Calculated properties

Q: What does PBEsol on HSE06 geometries give for C on O's site next to In on Hf's site in monoclinic HfO2 in P21/c (charge 0, spin 1/2, on the O site with 3 Hf at a mean 2.08 Å, about C1 symmetry, nucleus: O with 3 Hf at 2.05 to 2.10 Å, 2.82 Å from the atom with the most spin)?
A: The a_iso(¹⁷O) is -7.14 MHz, the ¹⁷O dipolar hyperfine coupling T (A∥ = a_iso + 2T) is -3.80 MHz, the quadrupolar coupling constant χ of oxygen-17 is -0.65 MHz and the Voronoi spin population of the atom is 0.025 electrons.

Task: estimate the r2SCAN+rVV10 result for a 5-atom Mg cluster on α-cristobalite SiO2(101) with 2.4 OSiMe3 and 2.4 OH per nm² (lowest heaped or upright form) (remark: may include a change of the surface itself; an atom lies within the surface).
Answer: shortest intracluster Mg–Mg distance 2.98 Å, d_min to surface O 2.16 Å, q_B(cluster) 0.39 e, cluster net spin magnetic moment from Hirshfeld analysis 0.1 μ_B and E_adh (vs. isolated cluster at its as-adsorbed geometry, positive if bound) 0.76 eV

Task: estimate the RPBE result for non-defect Zn-O bond near the interface of a-In3GaZn2O8 covered by a-Al2O3 (0.6 Å into the amorphous In3GaZn2O8 from interface 2, total charge 0, reaction: Zn-O + H2 → Zn-H + H-O) (remark: one path at one site in one model; may include a change elsewhere in the stack; the top is that of the reactants' approach, before the bond breaks; not checked against measurements).
Answer: E_TS − E(site⁰) − E(H2, gas) 2.25 eV

Task: estimate the HISS result for N on O's site with added H near the interface of amorphous HfO2 on amorphous In3GaZn2O8 (2.6 Å into the amorphous In3GaZn2O8 from interface 1) (remark: one site in one model; includes a wider rearrangement of the stack; its depth differs with its charge; the passivant doesn't stay bonded at the defect; a nearby site is lower; a lower state of another sort isn't counted; not checked against measurements).
Answer: ΔE_pass relative to H2 molecules, E_F at mid-gap of a-In3GaZn2O8 (negative = exothermic) -0.93 eV

Task: estimate the optB88-vdW//rev-vdW-DF2 result for the reaction Ru(CH2CHCHCH2)(PhEt)* + O* → Ru(PhEt)* + CH2CHCHCH2O* on Ru(10-15) precovered with 5.9 O per nm² (1.69 nm² cell, PhEt: ethylbenzene) (remark: the same calculation in rev-vdW-DF2 missed its lab check on clean surfaces' barriers; the layer rearranges into a higher form than its reference, and a lower one may exist; the search may have missed a lower arrangement of the layer; only an estimate, as no saddle converged).
Answer: activation energy E_a (reference: reactants adsorbed separately) 0.42 eV

Task: estimate the rev-vdW-DF2//r2SCAN+rVV10 result for the ligand transfer F* + AlCl(CH3)2 → CH3* + AlFCl(CH3), which hands CH3 to a top Zn atom (originally bonded to 5 F; already with 1 CH3 in place of as many F) on (110)-oriented ZnF2 surface (1.65 nm² cell) (remark: r2SCAN+rVV10 missed its lab check on barriers; a higher saddle may lie on the way; a lower path may exist; the barrier may be largely the molecule's release from another site).
Answer: activation energy from the adsorbed state 1.42 eV, saddle-point energy relative to the separated reactants -0.48 eV and reverse activation barrier relative to the adsorbed products 0.70 eV

Task: estimate the LC-ωPBE-D3(BJ)/SMD//B3LYP-D4 result for hydrolytic cleavage of the titanium–oxygen bond of the TiO2 model compound Ti(OH)3-OTi(OH)3 by H2O in an aqueous medium (3 further explicit waters, in pure water, hydrolysis) (remark: this method missed its lab check; includes the metal's uptake of water; the metal may hold too few waters; forms with a further bridge, which can be much lower, were left out).
Answer: free energy of the pre-reaction complex with respect to the isolated reactants at 25 °C 4.2 kJ/mol, transition-state Gibbs energy with respect to the separated reactants (Ti–O scission, 25 °C) 39.2 kJ/mol and G_rel of the product complex (25 °C, reference: infinitely separated reactants) 26.9 kJ/mol

Q: What does DLPNO-CCSD(T)/CBS//B3LYP-D4 plus ωB97M-V/SMD solvation with no outer waters and a literature proton hydration energy give for the acid dissociation [Au(C2O4)(H2O)]⁻ ⇌ [Au(C2O4)(OH)]²⁻ + H⁺ in aqueous solution (ligand, in any protonation state: oxalate) (remark: the same calculation in ωB97M-V/SMD missed its lab check; the method's mean absolute error on like measurements is 4.4 log units)?
A: The ionisation constant pKa at 25 °C is 6.2.